DFT results

- Y diffusion in bulk hcp Ru: r²SCAN (remark: this method missed its lab check) energy difference between substitutional Y and the most stable state of Y there 0.00 eV, energy difference between the substitutional Y–vacancy pair on Ru sites and the most stable state of Y there 1.98 eV
- Si(111), with one H on each top Si atom, then modified (H replaced by Br: 2.6 per nm²), recoil ejection of SiBr from the surface, kick along the outward normal to the group SiBr as a whole, which has 3 Si-Si bonds to the surface and whose Si lies 2.25 Å below the highest atom, 1.15 nm² cell at 0 K, one trajectory after a recoil of 18.73 eV: r2SCAN molecular dynamics Δz(SiBr, t = 73.88 fs) 3.54 Å, Δz(SiBr, t = 86.32 fs) 4.03 Å, Δz(SiBr, t = 99.38 fs) 4.54 Å
- beta-Ga2O3 (space group C2/m), W on Ga's site, charge 0, spin 3/2, on the Ga site with 6 O at a mean 2.00 Å, about Cs symmetry, nucleus: Ga with 6 O at 1.92 to 2.08 Å, 3.1 Å from the atom with the most spin, mean of 2 alike: HSE (remark: the isotropic part lacks core polarization) isotropic hf interaction constant a of ⁶⁹Ga 74.7 MHz, axial hyperfine coupling constant b of ⁶⁹Ga (with A∥ = a + 2b) 0.88 MHz
- beta-Si3N4 (0001) (clean surface), N atom (bonded to 2 C and Si, and to Si of the surface; one of 2 alike) of intact adsorbed SiH(NMe2)3, adsorption density 0.67 nm⁻²: r2SCAN ΔSCF on r2SCAN+rVV10 geometries (remark: not checked against measurements; the surface is metastable, as it has a lower form; at best metastable, as a reacted form is lower) EB(N 1s) − EB(N 1s, N bonded to 2 C and Si in gas-phase SiH(NMe2)3) 2.06 eV, N 1s BE shift (initial-state only, vs. N bound to 2 C and Si in (Me2N)3SiH gas) 3.63 eV, final-state contribution to the N 1s core-level shift vs. N bonded to 2 C and Si in gas-phase SiH(NMe2)3 -1.57 eV